compound, system, theory, remark, "core-level Cl 2p3/2 binding energy (from the Fermi level, calibrated to one measured line) [eV]"
"Ir(111)-(2×2)-O (θ = 1/4, fcc sites)", "Cl atom (bonded to Si, and to Ir of the surface) of intact adsorbed SiCl2, coverage 0.98 × 10¹⁴ cm⁻²", r2SCAN ΔSCF on r2SCAN+rVV10 geometries, "its lab check passed, but had no case like this; a bond of the surface opens", 198.67